H* on Si-terminated TaSi2(10-12), the most weakly bound atom of an adsorbed layer of 9.8 H atoms/nm² (10 per cell), with the others left on the surface, most stable site by rev-vdW-DF2 (remark: metastable, as a structure with another adatom moved lies lower) → H height above the topmost atoms of the clean surface 0.21 Å, minimum H–Si interatomic distance 1.69 Å, minimum H–Ta interatomic distance 1.93 Å, distance between H and its nearest H neighbour in the adsorbed layer 2.39 Å, Bader charge on H -0.53 e
H/Ru(10-11), the most weakly bound atom of an adsorbed layer of 15.1 H atoms/nm² (10 per cell), with the others left on the surface, most stable site by rev-vdW-DF2 → H height above the topmost atoms of the clean surface 0.91 Å, minimum H–Ru interatomic distance 1.89 Å, distance between H and its nearest H neighbour in the adsorbed layer 2.50 Å, Bader charge on H -0.20 e
atomic H on the Al-terminated γ-TiAl(110) surface, indices of the four-atom cell, the most weakly bound atom of an adsorbed layer of 10.2 H atoms/nm² (7 per cell), with the others left on the surface, most stable site by rev-vdW-DF2 → H height above the topmost atoms of the clean surface 2.03 Å, minimum H–Al interatomic distance 1.61 Å, distance between H and its nearest H neighbour in the adsorbed layer 2.71 Å, Bader charge on H -0.69 e
H in place of one Al atom in the top plane of the Al/Rh-terminated RhAl(110) surface, H sits at the side of the vacancy, whose formation is included by rev-vdW-DF2 → H height above the topmost atoms of the clean surface 0.52 Å, H displacement from the ideal lattice site 1.57 Å, minimum H–Rh interatomic distance 1.77 Å, Bader charge on H -0.16 e, maximum host-atom displacement 0.09 Å